Simulation summary

PBE+D3(BJ) run on ordered Sn₂.₅Ge₂.₅H₂, 2D slab finished: valence band maximum below the vacuum level = 4.47 eV
PBEsol run on wurtzite CuCl (P63mc), (10-10) surface, 6.4 Å film finished: avg. NN distance r_NN = 2.224 angstrom, distance between the top and bottom atomic planes of the slab = 4.625 angstrom, minimum interatomic distance = 2.217 angstrom
r2SCAN+D3(BJ) run on ordered In₀.₂₅Ga₀.₇₅Te₀.₅Se₀.₅ (P3m1, No. 156), neutral Te vacancy (next to 3 Ga), 32-atom cell, chemical potentials of the pure elements finished: formation energy E_f = 2.83 eV
PBE run on KLi₂PS₄ (I4̄2m, No. 121), (100) facet, film thickness 9.8 Å finished: electron affinity (EA) = 3.21 eV
r2SCAN run on CoPtNi₂Si₄ (P2₁/m, No. 11) finished: density of electronic states g(E) within roughly 0.4 eV on either side of the Fermi level = 0.282 states/eV per atom
CHGNet 0.3.0 (machine-learned potential) run on CdO (Fm-3m) finished: bulk modulus K = 104 GPa; vs experimental value: bulk modulus = 148 GPa (halite, static compression)
PW91 run on LaYO₃ (P3m1, No. 156), neutral Y vacancy, 30-atom cell, chemical potentials of the pure elements (remark: doubtful: it includes the strain energy of another functional's geometry) finished: formation energy E_f = 12.87 eV
PBEsol run on CrMnO₄ (Cmmm, No. 65), neutral O vacancy (next to 1 Cr and 2 Mn), 24-atom cell, chemical potentials of the pure elements finished: formation energy E_f = 3.17 eV
PBE run on ordered Si₀.₅Sn₀.₅ (Imm2, No. 44), Bi dopant on a Sn site (site 3 of 3), -1.2% equibiaxial strain parallel to (001), Bi doping level 6.67% finished: lattice parameter a = 4.197 angstrom, b lattice parameter = 4.246 angstrom, c-axis lattice parameter = 18.61 angstrom, average bond length at the dopant site (4 nearest neighbors) = 2.827 angstrom, relative change in volume per atom = 0.892 %
non-SCC DFTB (tight binding) run on SiC (P63/mmc), (10-10) surface, 9.9 Å film finished: surface energy σ = 1.44 J m-2; vs experimental value: SiC (hexagonal, P63mc): mean surface energy = 3 J/m²
PBEsol run on WSiC₂ (P3m1, No. 156), (112̄0) facet, film thickness 9.3 Å finished: avg. NN distance r_NN = 1.894 angstrom, distance between the top and bottom atomic planes of the slab = 7.934 angstrom, minimum interatomic distance = 1.808 angstrom
PET-OMat-S+D3(BJ) (machine-learned potential) run on CdI2-type HfSe₂, 2D slab, 4L finished: cleaving energy = 0.43 J m-2
PBEsol run on InAlO₃ (Cm, No. 8) finished: CBM effective mass = 0.26 m_0
rSCAN run on zincblende MgSe, (110) facet, film thickness 10.5 Å finished: valence band maximum below the vacuum level = 6.43 eV
WC run on TiTaGe₂Si₂ (C2, No. 5) (remark: doubtful: it includes the strain energy of another functional's geometry) finished: heat of formation = -0.46 eV atom⁻¹
r2SCAN run on ordered In₀.₅Ga₀.₅As (P3m1, No. 156), (112̄0) facet, film thickness 8.3 Å finished: avg. NN distance r_NN = 2.496 angstrom, distance between the top and bottom atomic planes of the slab = 7.071 angstrom, minimum interatomic distance = 2.394 angstrom